DFT results

Crystal; System; Theory; Remark; Change in the ferromagnetic slab's spin moment on coating [μB per molecule]
pristine Co(0001); ordered monolayer of the alkyne C14H26 (R-C≡CH → RCC* + ½ H2, R = dodecyl), 2-molecule cell, 5.44 molecules/nm²; BEEF-vdW on rev-vdW-DF2 geometries; "not checked against measurements; uncertain by about 0.2 μB"; -1.0